Formula & Space group & Functional & Remark & Heat of formation [eV/atom] \\
\hline
LaCu₄In & Cmmm & DFT-PBEsol & - & -0.20 \\
NbSI₂ & C2 & PET-OMAD-S+D3(BJ) (machine-learned potential) & doubtful: it relaxed to a cell whose proportions differ from the given one's by over 8% & -0.84 \\
HfPt2S3Se3 & P3m1 & vdW-DF-C09 & - & -0.77 \\
AgAlSiSe₄ & I4̄ & DFT-r2SCAN & - & -0.64 \\
Y₃TiO & Pm3̄m & DFT-PBEsol & - & -1.09 \\
Ba₃HfZr₂Sb₆ & C2/m & DFT-PBEsol & - & -0.81 \\
TaCo3Si5 & Imm2 & MS-PBEl & doubtful: it includes the strain energy of another functional's geometry & -0.36 \\
V6CSb & R-3 & DFT-PBEsol & - & -0.15 \\